Calculations on Si4GeSn3 (space group R3m) (+1.6% biaxial strain in the (0001) plane) with PBEsol yield a volume of 25.9 Å³ per atom.

With PET-OMat-S (machine-learned potential), we obtain for Mg₂SnGeO₆ (space group R3) a volume of 10.9 Å³ per atom.